{"compound": "SiC", "space_group": "P63mc", "system": "interstitial Na at the double Shockley stacking fault (6,2) on (0001), 4H polytype, Zhdanov numbers counted towards the Si face, charge +1, relative to its lowest site in the bulk on the polar fault's lower-energy side", "method": "r²SCAN (VASP)", "remark": "not checked against measurements; uncertain by about 0.01 eV from the potential step across the fault", "defect site energy at a distance of 4.7 Å from the central plane of the fault in the cation-face direction (coordination: 4 Si, 6 C) [eV]": 2.020, "E_site (4.7 Å from the fault midplane toward the anion face, neighbors: 4 C) [eV]": 1.413, "defect site energy at a distance of 12.6 Å from the central plane of the fault in the cation-face direction (coordination: 3 C, 3 Si) [eV]": 0.259, "E_site (14.8 Å from the fault midplane toward the anion face, neighbors: 4 C) [eV]": 1.392, "defect site energy at a distance of 14.8 Å from the central plane of the fault in the cation-face direction (coordination: 4 Si, 6 C) [eV]": 2.030}
{"compound": "Ge", "space_group": "#227", "system": "carbon on a germanium site at a coherent twin boundary (CTB) on (111), charge state 0, relative to its bulk site", "method": "PBEsol on rescaled r²SCAN geometries (VASP)", "remark": "not checked against measurements", "relative energy of the site with local hexagonal stacking at a distance of 1.2 Å from the middle of the fault [eV]": 0.028, "E_site at d = 2.1 Å from the fault center (cubic layer) [eV]": -0.016}
{"compound": "AsGa", "space_group": "#216", "system": "Ti_Ga at the (110) APB, after lateral translation from the ideal structure, q = +1, ΔE = E(defect at fault) − E(defect in bulk)", "method": "HSE06 on r²SCAN geometries (VASP)", "remark": "not checked against measurements", "relative energy of the site adjacent to 1 Ga and 3 As atoms at a distance of 0.9 Å from the middle of the fault [eV]": 0.528, "E_site at d = 3.0 Å from the fault center (next to 4 As) [eV]": -0.029}
{"compound": "Al", "space_group": "#225", "system": "platinum on an aluminum site at a coherent twin boundary (CTB) on (111), referenced to the corresponding site in the bulk crystal", "method": "RPBE on rescaled r²SCAN geometries (VASP)", "remark": "not checked against measurements", "relative energy of the site with local hexagonal stacking at a distance of 0.0 Å from the middle of the fault [eV]": 0.001, "E_site at d = 2.3 Å from the fault center (cubic layer) [eV]": 0.102, "E_site at d = 4.6 Å from the fault center (cubic layer) [eV]": -0.028}
{"compound": "Si", "space_group": "#227", "system": "Au interstitial at the (111) coherent twin boundary, defect charge +1, most favorable bulk site taken as zero", "method": "r²SCAN (VASP)", "remark": "not checked against measurements", "lowest of 2 different relative site energies adjacent to 6 silicon atoms at a distance of 0.0 Å from the middle of the fault [eV]": -0.033, "site energy at 0.0 Å from the fault center with 6 Si neighbors (higher of 2 distinct values) [eV]": 0.073, "E_site at d = 1.4 Å from the fault center (next to 6 Si) [eV]": -0.147, "E_site at d = 2.9 Å from the fault center (next to 4 Si) [eV]": 0.144, "E_site at d = 3.1 Å from the fault center (next to 6 Si) [eV]": -0.029, "E_site at d = 3.6 Å from the fault center (next to 4 Si) [eV]": 0.149}
{"compound": "GaP", "space_group": "F-43m", "system": "Tl on Ga's site at the antiphase boundary on (110), after sliding sideways from the ideal structure, charge 0, relative to its site in the bulk", "method": "HSE06 on r²SCAN geometries (VASP)", "remark": "not checked against measurements; the reference site may not be converged", "relative energy of the site adjacent to 3 P and 1 Ga atoms at a distance of 0.9 Å from the middle of the fault [eV]": -0.250, "E_site at d = 2.9 Å from the fault center (next to 4 P) [eV]": -0.115}
{"compound": "InAs", "space_group": "F-43m", "system": "Si on As's site at the intrinsic stacking fault on (111), charge -1, relative to its site in the bulk on the polar fault's lower-energy side", "method": "HSE06 on r²SCAN geometries (VASP)", "remark": "not checked against measurements; uncertain by about 0.005 eV from the potential step across the fault", "relative energy of the site in a hexagonally stacked layer 0.4 Å from the fault centre towards the anion-terminated face [eV]": 0.029, "site energy at 3.1 Å from the fault center toward the cation face (hexagonal stacking) [eV]": 0.037, "relative energy of the site in a cubic-stacked layer 4.0 Å from the fault centre towards the anion-terminated face [eV]": 0.006}
{"compound": "Au", "space_group": "#225", "system": "iridium replacing gold at the intrinsic stacking fault on the (111) plane, referenced to the corresponding site in the bulk crystal", "method": "RPBE on rescaled r²SCAN geometries (VASP)", "remark": "not checked against measurements", "relative energy of the site with local hexagonal stacking at a distance of 1.2 Å from the middle of the fault [eV]": 0.083, "E_site at d = 3.6 Å from the fault center (cubic layer) [eV]": 0.039, "E_site at d = 6.0 Å from the fault center (cubic layer) [eV]": 0.006}
{"compound": "Ru", "space_group": "Fm-3m", "system": "Mg on Ru's site at the intrinsic stacking fault on (111), relative to its site in the bulk", "method": "PBEsol on rescaled r²SCAN geometries (VASP)", "remark": "not checked against measurements; the reference site may not be converged", "relative energy of the site with local hexagonal stacking at a distance of 1.1 Å from the middle of the fault [eV]": 0.413, "E_site at d = 3.2 Å from the fault center (cubic layer) [eV]": 0.068, "E_site at d = 5.4 Å from the fault center (cubic layer) [eV]": -0.113}
{"compound": "AlSb", "space_group": "#216", "system": "nitrogen replacing antimony at the intrinsic stacking fault on the (111) plane, charge state 0, relative to its bulk site", "method": "r²SCAN (VASP)", "remark": "not checked against measurements", "relative energy of the site in a hexagonally stacked layer 0.5 Å from the fault centre towards the anion-terminated face [eV]": 0.022, "site energy at 3.1 Å from the fault center toward the cation face (hexagonal stacking) [eV]": 0.022, "relative energy of the site in a cubic-stacked layer 4.0 Å from the fault centre towards the anion-terminated face [eV]": 0.015, "relative energy of the site in a cubic-stacked layer 11.2 Å from the fault centre towards the anion-terminated face [eV]": 0.002}
{"compound": "InP", "space_group": "#216", "system": "arsenic on an indium site at a coherent twin boundary (CTB) on (111), rotation twin, q = 0, ΔE = E(defect at twin) − E(defect in bulk)", "method": "r²SCAN (VASP)", "remark": "not checked against measurements", "relative energy of the site in a hexagonally stacked layer 1.3 Å from the fault centre towards the anion-terminated face [eV]": -0.017, "segregation energy in a cubic-stacked layer 2.1 Å from the fault centre towards the cation face [eV]": -0.054, "relative energy of the site in a cubic-stacked layer 4.7 Å from the fault centre towards the anion-terminated face [eV]": -0.001, "segregation energy in a cubic-stacked layer 5.6 Å from the fault centre towards the cation face [eV]": 0.000}